First-principles data

compound, space group, case, method, calculated minimum vertical band gap [eV]
HfSSe, -, "sheet, biaxially strained in plane by +0.8%", LDA, 0.615
HfSiO4, Cmmm, +0.75% uniaxial strain along [001], HSE06@PBE, 3.734